Calculated properties

cobalt disilicide (Fm-3m), point defect Ni_i by RPBE (remark: not checked against measurements) => E_f − E_f,min for Ni sites, Co-rich limit bounded by zero native defect formation energy 0.30 eV, E_f − E_f,min for Ni sites, Si-rich limit bounded by zero native defect formation energy 1.20 eV, formation energy relative to the most stable Ni site, at the midpoint of the chemical potential range 0.75 eV
polar orthorhombic (Pca21) HfO2 with Mg on 3.12% of the cation sites and compensating vacancies on 1.56% of the O sites, (001) film at -3% biaxial strain, one quasi-random Hf31MgO63 cell, uniform polarization reversal with oxygen crossing the cation planes, through Pbcm by r²SCAN+rVV10 (remark: this method missed its lab check; real films switch at far lower fields) => intrinsic coercive field from max. dE/dP along the path, forward switching 20.4 MV/cm, intrinsic coercive field from the maximum slope of the switching path, backward 19.5 MV/cm
bare copper(111), reaction [C5H4N]* + Hf(NEtMe)4 → NEtMe* + [C5H4N]Hf(NEtMe)3* (Hf(NEtMe)4 = tetrakis(ethylmethylamido)hafnium) at a full inhibitor layer of pyridine (bound by pyridine → C5H4N* + ½ H2; 4.7 per nm²), 1.48 nm² cell, gas at 10 Pa by transition-state theory on optB88-vdW//r²SCAN+rVV10 (remark: not checked against measurements; a surface atom is drawn up, over an unknown barrier; from a constrained structure, not a true saddle; the final products' energy is unknown; with estimated vibrations) => log10(r_net / s⁻¹) per site at 150 °C, competing reactions neglected -35.2, log10(r_net / s⁻¹) per site at 250 °C, competing reactions neglected -29.3, log10(r_net / s⁻¹) per site at 350 °C, competing reactions neglected -25.2
zirconium trialuminide (I4/mmm), 0.2 at.% excess Zr, D023 structure by r²SCAN + dilute-defect thermodynamics (remark: this method missed its lab check on diffusion in compounds) => Ea,eff for V_Al-mediated diffusion along [001] at 300 °C (formation + migration) 2.34 eV
cyclic surface species [C(CH(CH3)2)CHCC(CH3)(O)CHCH] on Ru(10-15) by RPBE//rev-vdW-DF2 (remark: the same calculation in rev-vdW-DF2 missed its lab check) => formation energy w.r.t. CH4(g) + H2O(g) + H2(g) 11.28 eV
wurtzite-structure Al0.67Sc0.33N with 12.5% of its cation sites occupied by Lu, stress-free, one quasi-random Al26Sc16Lu6N48 cell by LDA (remark: not checked against measurements) => cell parameter a 3.346 Å, c-axis lattice parameter 4.851 Å
clean monoclinic HfO2(-111) surface, C atom (in C3H8N; bonded to 3 H and N) of the adsorbed product of the step Hf(NEtMe)4 → Hf(NEtMe)3* + NEtMe*, coverage 0.76 per nm² by HSE06 ΔSCF on r²SCAN+rVV10 geometries (remark: not checked against measurements; the product may have lower forms) => C 1s core-level shift relative to C bonded to 3 H and one N in gas-phase Hf(NEtMe)4 -0.66 eV
amorphous Al2O3 bearing 7.2 OH groups per square nanometer, O atom (bonded to C, and to Al of the surface) of intact adsorbed acetone, coverage 0.90 per nm² by r²SCAN ΔSCF on r²SCAN+rVV10 geometries (remark: not checked against measurements; one small patch, and a learned potential made the glass; the surface is metastable, as it has a lower form) => initial-state part of the O 1s shift (relative to O bonded to C in gaseous acetone) 2.03 eV